DFT results

isolated xenon atom on freestanding graphene with a one-ring, six-atom nanopore whose 6 rim carbons are replaced by nitrogen; RPBE-D3(0) on r²SCAN+rVV10 geometries (remark: r2SCAN+rVV10 missed its lab check on the few such cases measured); E_ads (physisorption, negative = bound) -0.196 eV
MoOCl4 on the bare iridium (111) surface, coverage 0.98 per nm², intact; r²SCAN+rVV10 (remark: partly dissociated, with a bond stretched by over 18%; at best metastable, as a reacted form is lower in r2SCAN+rVV10); Q_Bader(adsorbate), net -0.67 e; ΔΦ 0.22 eV